1. MgPbSSe (No. 160), (11-20) surface, 6.1 Å film: PBE0@PBE calculated band gap 2.10 eV
2. NbGeCSi (No. 156), (11-20) surface, 3.7 Å film: DFT (PBEsol) work function 3.54 eV
3. Zr2Pt3S3Se7 (P3m1), As substituting for Se (site 7 of 7), 14.3% As: GFN1-xTB (tight binding) (remark: doubtful: it relaxed to a cell whose proportions differ from the given one's by over 8%) density of states within about 0.4 eV of the Fermi level 0.531 states/eV per atom
4. GaAl2As2P (No. 156), (11-20) surface, 4.0 Å film: DFT (r2SCAN) calculated band gap 2.28 eV
5. zinc-blende GaSb (F-43m), neutral Ga vacancy, 32-atom cell, Sb-rich: DFT (PBEsol) formation energy 1.84 eV
6. Ge4SiC (No. 156), neutral C vacancy, 24-atom cell: DFT (PBE) mean outward shift of the defect site's first shell of neighbours -1.018 Å, largest shift of a host atom 1.018 Å
7. Ga3As2N (No. 119): MACE-MPA-0 (machine-learned potential) formation energy -0.18 eV/atom
8. BP (No. 194), C replacing P, 1 in 18: rev-vdW-DF2 substitution energy 1.42 eV